Simulation summary

- TaMoIr$_{4}$Co$_{2}$ in C2, superlattice, 2/2 stacking: PBEsol atomic volume 13.6 A^3/atom